crystal; symmetry; case; functional; remark; ⟨d(C–Ga)⟩ (defect C, 3 neighbors, 64-site cell, 1 k-point) [Å]
zinc-blende GaAs; F-43m; As on Ga's site next to C on As's site, charge -1, C3v symmetry; RPBE at r²SCAN's lattice; the cell may be too small; 2.056